Computed values

At the r2SCAN+rVV10 level, Mg2HfSnO6 (space group P4/mmm) (remark: doubtful: it includes the strain energy of another functional's geometry) shows a ΔH_f of -2.4 eV/atom. At the PBEsol level, Si5Ge3 (space group P-43m) shows a ΔH_f of 0.0 eV/atom. At the PET-MAD-S 1.6 (machine-learned potential) level, CuBiBr4 (space group R-3m) shows a ΔH_f of -0.5 eV/atom. At the rSCAN level, Sr2PbSnO6 (space group P4/mmm) (remark: doubtful: it includes the strain energy of another functional's geometry) shows a ΔH_f of -2.2 eV/atom. At the PBEsol level, VRu2NiSi4 (space group Pm) shows a ΔH_f of -0.5 eV/atom. At the rev-vdW-DF2 level, CdSnO2 (space group P4/nmm) shows a ΔH_f of -1.0 eV/atom. At the PBE level, bixbyite lanthanum sesquioxide shows a ΔH_f of -3.4 eV/atom. Measurements on La2O3 (P-3m1) find a formation enthalpy of -428.5 kcal/mol (298 K). According to PBEsol, NaBiZr2O6 (space group P4/mmm) has a ΔH_f of -2.6 eV/atom.